First-principles data

Al2Ga2SbAs3 (Pmm2) (-0.75% biaxial strain in the (001) plane) was studied in r2SCAN (remark: without LO-TO splitting), where its highest phonon wavenumber at q = 0 (without LO–TO splitting) equals 382 1/cm.
Zn3GeN (Pm-3m) was studied in r2SCAN+SOC, where its heat of formation equals 0.38 eV/atom.